Calculated properties

According to r2SCAN, tetragonal Cu₃Sr₂O₄Br₂ [I4/mmm, tetragonal] (T = 300 K) has a frequency below which heat is carried (50%) of 66 cm-1 and a frequency below which heat is carried (90%) of 278 cm-1.
According to r2SCAN, InAl3P4 [P-43m] has a band gap's slope at 300 K (by vibrations at a fixed lattice) of -0.36 meV/K, a band gap's zero point shift (by vibrations at a fixed lattice) of -93 meV and a band gap's shift at 300 K (by vibrations at a fixed lattice) of -162 meV.